La3Cu2Zn7 (space group C2/m), (100) surface, 8.8 Å film
functional: DFT (LDA)
computed band gap: 0.0 eV

TaW₆ (space group #139)
functional: HSE03
computed band gap: 0.0 eV

GaAlSb₂ (space group #31), (100)-oriented surface, 4.3 Å film
functional: evGW0@r2SCAN
computed band gap: 3.0 eV

ScIn₂AlN₄ (space group #160), (112̄0)-oriented surface, 6.3 Å film
functional: WC
computed band gap: 0.0 eV

PdCu₃ (space group #194), (101̄0)-oriented surface, 9.0 Å film
functional: HISS
computed band gap: 0.0 eV
measured: bulk PdCu3 (Fm-3m): band gap 0 eV (a metal, no gap)

Ca₄IrCu (space group #15), (001)-oriented surface, 10.6 Å film
functional: r2SCAN+D3(BJ)-ATM+SOC
computed band gap: 0.0 eV

AlHfNbO₆ (space group #102), (100)-oriented surface, 4.7 Å film
functional: hybrid DFT (HSE06)
computed band gap: 4.9 eV

SrLaGa₂ (space group #11)
functional: r2SCAN+SOC
computed band gap: 0.0 eV

Ga₃Al₂As₂Sb₃ (space group #119), (100)-oriented surface, 6.3 Å film
functional: hybrid DFT (HSE06)
remark: doubtful: the cells may differ in a second way, such as a distortion that only some of them made, so their differences needn't come from the stated change
computed band gap: 0.5 eV

CsBH₄ (space group #216), (001)-oriented surface, 3.6 Å film
functional: evGW0@r2SCAN
remark: doubtful
computed band gap: 9.4 eV

SrIr₄Ga₂Ge₄, film with its surfaces parallel to the (001) planes, about 9 Å thick (on the ordered crystal's own axes), with Si for the outermost Ge
functional: hybrid DFT (HSE06)
computed band gap: 0.0 eV

CaGeSeO₆ (space group #149), (112̄0)-oriented surface, 9.8 Å film
functional: DFT (r2SCAN)
computed band gap: 2.7 eV